According to dielectric-dependent PBE0, amorphous Hf$_x$Zr$_{1-x}$O$_2$ (x = 0.8) on a Si substrate (remark: a learned potential made the glass; this method failed its lab check) has a computed band-gap energy of the gate insulator of 6.066 eV.

At the dielectric-dependent PBE0 level, amorphous Ti0.6Si0.4O2 on Si (remark: a learned potential made the glass; this method failed its lab check) shows a computed band-gap energy of the gate insulator of 6.119 eV.